## rhombohedral C2CrMo (space group R-3m, No. 166), at 9 GPa
DFT-PBEsol results
density of states within about 0.2 eV of the Fermi energy: 0.525 states/eV per atom
⟨v_F⟩: 3.718 10⁵ m/s
spin polarisation of the electronic states near the Fermi level: 29.91 %
highest spin moment of any atom: 1.738 μ_B